DFT results

Task: estimate the DFT-PBE result for the (100) surface of Ba1 Pb1 (Cmcm) (film 7.9 angstroms in thickness).
Answer: surface energy 0.61 J/m2

Task: estimate the Buckingham (force field) result for the (100) surface of TiO2-II (Pbcn) (11.3 Å film).
Answer: surface energy 2.42 J/m2
Experimentally, TiO2 (rutile, P42/mnm) has a mean surface energy of 2.2 J/m² (surface enthalpy).

Q: What does DFT-PBEsol give for the (001) surface of Hf1 Si1 Ti1 (Cmcm) (film 6.4 angstroms in thickness)?
A: The surface energy is 1.66 J/m2.

Task: estimate the DFT-PBEsol result for the (11-20) surface of Li4MgHg2Ge (R3m) (9.1 Å film).
Answer: surface energy 0.71 J/m2

Task: estimate the DFT-PBE result for the (100) surface of Cu1 Ni2 Sn1 (Ama2) (film 4.2 angstroms in thickness) (remark: doubtful: it includes the strain energy of another functional's geometry).
Answer: surface energy 1.32 J/m2

Task: estimate the DFT-PBEsol result for the (001) surface of TiGeSi (C2/c) (4.4 Å film) (remark: doubtful: it includes the strain energy of another functional's geometry).
Answer: surface energy 1.78 J/m2

Task: estimate the DFT-PBE result for the (010) surface of Ge1 Ni2 Si1 (Pmc2<sub>1</sub>) (film 11.2 angstroms in thickness) (remark: doubtful: it includes the strain energy of another functional's geometry).
Answer: surface energy 2.04 J/m2

Q: What does DFT-r2SCAN give for the (100) surface of Ge2 Sn3 (P4/mbm) (film 4.0 angstroms in thickness)?
A: The surface energy is 0.35 J/m2.